Computed values

bare (100) face of TiN, reaction GaCl3 → GaCl2* + Cl*, 1.16 nm² cell, gas at 10 Pa / transition-state theory on optB88-vdW//r2SCAN+rVV10 (remark: r2SCAN+rVV10 missed its lab check on sticking probabilities; a higher saddle may lie on the way; other bonds change too; the saddle may be that of another motion) / log10 of the reverse rate constant in s⁻¹ (250 °C): 7.5
W(110) (clean surface), reaction MoCl5 → MoCl4* + Cl* at a full inhibitor layer of acetic acid (bound by AcOH → C2H3O2* + ½ H2; 7.4 per nm²), less one molecule per cell,, 1.48 nm² cell, gas at 10 Pa / transition-state theory on rev-vdW-DF2//r2SCAN+rVV10 (remark: not checked against measurements; a product has no bond to the surface, and might desorb; each molecule is taken to wait as the bound ion; the inhibitors move aside, over an unknown barrier; with estimated vibrations) / log10 of the reverse rate constant in s⁻¹ (400 °C): 4.5